Task: estimate the BLYP result for L12 AuCu3 in Pm-3m (+0.8% biaxial strain in the (001) plane) (remark: doubtful).
Answer: mean Fermi speed 8.925 10⁵ m/s

Task: estimate the DFT (r2SCAN) result for In3Ga in Cmmm (at 4 GPa) (remark: doubtful).
Answer: mean Fermi speed 11.64 10⁵ m/s

Task: estimate the DFT (LDA) result for cubic Pb3 Y1 in No. 221 (remark: doubtful).
Answer: mean Fermi speed 6.124 10⁵ m/s

Task: estimate the PBE+D3 result for cubic In3 Lu1 in No. 221 (ε_biax = -1.2% in the (001) plane) (remark: doubtful).
Answer: mean Fermi speed 7.381 10⁵ m/s

Q: What does r2SCAN+rVV10 give for tetragonal Al1 As2 Y1 in No. 123?
A: The mean Fermi speed is 6.101 10⁵ m/s.

Task: estimate the DFT (r2SCAN) result for L12 Au₃Cu.
Answer: mean Fermi speed 9.648 10⁵ m/s, shear modulus (VRH average) 30.14 GPa, VRH Young's modulus 84.95 GPa, single-crystal elastic constant C11 181.0 GPa, single-crystal elastic constant C12 142.9 GPa and single-crystal elastic constant C44 41.01 GPa

Task: estimate the DFT (PBE) result for hexagonal Ge1 Ti1 in No. 194 (remark: doubtful).
Answer: mean Fermi speed 2.700 10⁵ m/s

Task: estimate the rev-vdW-DF2 result for tetragonal Pb1 S2 Zn1 in No. 99.
Answer: mean Fermi speed 4.831 10⁵ m/s

Q: What does DFT (PBE) give for tetragonal In2 La1 Sn1 in No. 123 (remark: doubtful)?
A: The mean Fermi speed is 5.556 10⁵ m/s.

Task: estimate the DFT (PBEsol) result for trigonal C1 Ge1 Pb1 Sn1 in No. 156.
Answer: mean Fermi speed 3.877 10⁵ m/s

Q: What does DFT (PBEsol) give for tetragonal Cd1 Pb2 in No. 139 (lattice fixed to that of Pb₂In)?
A: The mean Fermi speed is 10.59 10⁵ m/s.

Task: estimate the DFT (PBEsol) result for tetragonal Cu1 In1 in No. 123 (remark: doubtful).
Answer: mean Fermi speed 10.55 10⁵ m/s

Task: estimate the DFT (PBE) result for WMoN2 in P3m1 (remark: doubtful: the k-mesh, or the interpolation on it, may be too coarse).
Answer: mean Fermi speed 3.552 10⁵ m/s

Q: What does revTPSS give for orthorhombic Al1 Ta1 in No. 65 (remark: doubtful)?
A: The mean Fermi speed is 5.675 10⁵ m/s.

Q: What does DFT (PBE) give for cubic indium metal in No. 225 (remark: doubtful)?
A: The mean Fermi speed is 13.78 10⁵ m/s.

Q: What does LAK give for trigonal Ag1 Bi1 Cu1 Pd1 in No. 156 (remark: doubtful)?
A: The mean Fermi speed is 8.210 10⁵ m/s.